Calculated properties

* NiTa₂S₆ (C2/m), 2D sheet, 1-layer-thick film: HSE12s (remark: doubtful) calculated minimum direct band gap 0.822 eV
* Mg2MnGaN4 (Pmn21): hybrid DFT (HSE06) calculated bandgap 1.6 eV
* TiPdNiSn (F-43m): r²SCAN-L (remark: doubtful: it includes the strain energy of another functional's geometry) enthalpy of formation -0.4 eV per atom
* Zr₂N₂Te (P-3m1): HISS calculated bandgap 0.0 eV
* Pt₂Pd₇ (P-31m), (11-20) face, 7.1 Å thick film: DFT (r2SCAN) average nearest-neighbour interatomic distance 2.687 Å, film thickness measured between the outermost atomic centers 6.153 Å, minimum interatomic distance 2.662 Å
* kusachiite (copper bismuth oxide): N12 (remark: not the ground state; doubtful: it includes the strain energy of another functional's geometry) enthalpy of formation -1.1 eV per atom
* KGeNO (Pca2₁), (100) face, 8.6 Å thick film: DFT (PBEsol) electron affinity (EA) 2.5 eV
* Ta3Ir5 (Cmmm), neutral Ir vacancy (site 2 of 3), 32-atom cell, Ir-rich: PET-MAD-S 1.6 (machine-learned potential) energy of formation 3.6 eV
* SrTa₃O₆ (R3m), neutral Sr vacancy, calculated in a cell of 50 atoms: DFT (r2SCAN) near-Fermi-level density of states (DOS, window half-width ≈ 0.4 eV) 0.382 states/eV per atom
* Cu6AlAg (Cmmm): DFT (r2SCAN) volume per atom 13 Å3/atom
* CeAu4Zn2 (I4/mmm), (100) surface, 3.5 Å film: DFT (PBEsol) calculated bandgap 0.0 eV
* Pd₃In₂As (Cmc2₁), (100) face, 11.6 Å thick film: DFT (PBEsol) (remark: doubtful: the cells may differ in a second way, such as a distortion that only some of them made, so their differences needn't come from the stated change) work function 4.3 eV
* VMo₃ (Fm-3m), (110) face, 6.5 Å thick film: HISS work function 4.8 eV
* monoclinic CaGe₂O₅, Re on the Ca site, doped with 16.7% rhenium: DFT (PBEsol) (remark: doubtful: the moment doesn't fit the electron count, so bands are partly filled on this k-mesh) calculated max. energy gap near E_F 1.638 eV, calculated energy gap between occupied and unoccupied states 0.000 eV
* Pd₃ZnIn₂ (P4/mmm), (101) face, 12.0 Å thick film: DFT (r2SCAN) work function 4.3 eV
* Co₄ZnAl₅ (P4/mmm): DFT (PBEsol) volume per atom 12 Å3/atom
* SrIr₂Si₂ (I4/mmm): TASK near-Fermi-level density of states (DOS, window half-width ≈ 0.2 eV) 0.224 states/eV per atom
* Mo₄Pd₃Pt₅ (C2): rMS-RPBEl near-Fermi-level density of states (DOS, window half-width ≈ 0.4 eV) 0.606 states/eV per atom
* SrYAgSe₃ (P2₁/m), (001) face, 8.9 Å thick film: hybrid DFT (HSE06) electron affinity (EA) 3.3 eV
* Ta₁₁Nb (Cmmm): DFT (PBEsol) B_0 205 GPa
* La5RuSn2 (Pbam), (010) surface, 12.5 Å film: DFT (r2SCAN) E_surf 0.9 J/m2
* Sc₃CuZn₃Si₂ (P-62m), (10-10) face, 11.1 Å thick film: DFT (r2SCAN) average nearest-neighbour interatomic distance 2.568 Å, film thickness measured between the outermost atomic centers 10.01 Å, minimum interatomic distance 2.488 Å
* Cd₃ZnSe₃Te (Cm), (010) face, 6.4 Å thick film: hybrid DFT (HSE06) average nearest-neighbour interatomic distance 2.550 Å, film thickness measured between the outermost atomic centers 4.916 Å, minimum interatomic distance 2.397 Å
* GdTiO3 (Pnma), (001) surface, 5.3 Å film: DFT (PBEsol) work function 2.9 eV
* Cs₂Al₂P₂S (C2/m), (010) face, 9.9 Å thick film: hybrid DFT (HSE06) average nearest-neighbour interatomic distance 2.613 Å, film thickness measured between the outermost atomic centers 9.008 Å, minimum interatomic distance 2.237 Å
* TiNbMo₄Ru₂ (R-3m), (11-20) face, 11.0 Å thick film: hybrid DFT (HSE06) (remark: doubtful: it includes the strain energy of another functional's geometry) E_surf 2.6 J/m2
* Ag3Al (P-6m2): HISS (remark: doubtful: the k-mesh, or the interpolation on it, may be too coarse) near-Fermi-level density of states (DOS, window half-width ≈ 0.2 eV) 0.208 states/eV per atom, avg. Fermi velocity v_F 10.69 10⁵ m/s
* TiGeN₂O (Cc), (010) face, 12.0 Å thick film: DFT (PBEsol) E_surf 1.4 J/m2
* Hf₂Ti₂CrN₄ (Cm): DFT (PBEsol) near-Fermi-level density of states (DOS, window half-width ≈ 0.4 eV) 0.378 states/eV per atom, spin polarisation near the Fermi level -12.31 %, largest on-site spin moment 0.506 Bohr magnetons, alloy formation enthalpy from the I4/m parent compounds Ti₄CrN₄ and Hf₄CrN₄ 32.74 meV per atom
* Ta2Ni3Zn (P63/mmc): AM05 near-Fermi-level density of states (DOS, window half-width ≈ 0.4 eV) 1.064 states/eV per atom
* Hf₂ZrN₂ (R3m), neutral Hf vacancy (site 1 of 2), calculated in a cell of 35 atoms: DFT (PBEsol) (remark: doubtful: the average over energy may be far from the value at the Fermi level itself, and can even change the other way) near-Fermi-level density of states (DOS, window half-width ≈ 0.4 eV) 0.576 states/eV per atom
* MgCd2ZnO4 (Cm), N substituting for O (site 6 of 8), 12.5% N: DFT (LDA) total magnetic moment per cell 1 Bohr magnetons, largest on-site spin moment 0.486 Bohr magnetons